Computed values

With Hartree-Fock, we obtain for a neutral As-on-Sb antisite (site 2 of 4) in Ga7BAs4Sb4 [P1] (32-atom cell) a computed largest spacing between adjacent energy levels near the Fermi level of 5.742 eV and a computed E_gap (HOMO-LUMO) of 5.742 eV.
Calculations on the (010) surface of CdZn2Te3 [Imm2] (6.6 Å film) with r2SCAN+D4 yield a valence band maximum below the vacuum level of 5.47 eV.
With PBEsol, we obtain for ordered SrSe0.8Te0.2 [I4/m] a formation energy per atom of -2.00 eV/atom.
Calculations on Hf substituting for Nb (Hf_{Nb}) (site 5 of 5) in ordered NbAs0.5P0.5 [C2] (substitution level 1/16) with HSE06 (remark: doubtful: the k-points may have missed a band edge, or a crossing of bands) yield a computed largest spacing between adjacent energy levels near the Fermi level of 0.223 eV.